Calculations on the etch step H2O2(g) → OH (on the site's neighbour Si) + OH (on the site's own Si), with the surface's Si-Si parted (the first reaction of H2O2 near the Si-O back bond of (*O)2(*SiH)SiH; O inserted in two of its back bonds) on H/Si(100)-(2×1) with H-Si-Si-H dimers (in-plane cell area of 1.18 nm²) with HSE06-D3(BJ)//r²SCAN+rVV10 (remark: r2SCAN+rVV10 missed its lab check on barriers; another bond may react more easily) yield an activation barrier (from the adsorbed state) of 0.87 eV, a transition-state energy (relative to the separated reactants) of 0.63 eV, a reverse barrier of 6.48 eV and an overall barrier (largest rise from any state to a later one) of 0.87 eV.
With ωB97M-V//r²SCAN+rVV10, we obtain for the reaction O-InMe2* + H2O → O-InMe(OH)* + CH4 (co-reactant's ligand exchange; following O-H* + InMe3 → O-InMe2* + CH4; the grafted In is bonded to one O and one OH of the surface) on OH-terminated α-cristobalite SiO₂(101), 4.9 single SiOH/nm² (surface supercell of 1.63 nm²) (remark: r2SCAN+rVV10 missed its lab check on barriers) an activation barrier (from the adsorbed state) of 1.30 eV, a transition-state energy (relative to the separated reactants) of 0.57 eV and a reverse barrier (from the adsorbed products) of 1.62 eV.